Computed values

Crystal  Space group  Functional  Theoretical density [g/cc]  E_compound − E_competing phases [meV per atom]  Atomisation energy per atom [eV/atom]  Density of states at the Fermi energy [per eV per atom]
LiNiRhAs  P4/nmm, tetragonal  r2SCAN meta-GGA  8.45  108  4.06  0.37